Calculated properties

Calculations on the hexagonal Al3CuTi2(10-10) surface in P63/mmc (d_slab = 13.3 Å) with HSE06 yield a magnetic moment of 0.35 μB/atom.
With PBEsol, we obtain for the trigonal Ag2CoCu3(11-20) surface in P-3m1 (d_slab = 8.0 Å) a magnetic moment of 0.27 μB/atom.
With rVV10, we obtain for a sheet of PbMn2I6 in C2/m (1 layer) a magnetic moment of 1.11 μB/atom.
Calculations on the rhombohedral CoFe2Ni2(10-11) surface in R-3m (d_slab = 8.5 Å) with PBEsol yield a magnetic moment of 1.64 μB/atom.